Calculated properties

DD-RSH-CAM gives substitutional Ba on the B site in c-BP (remark: this charge state isn't settled) a distance between Ba and its nearest neighbor P in the +2 charge state of 2.54 angstrom and a Δr(Ba) from the lattice site, q = +2 of 0.57 angstrom.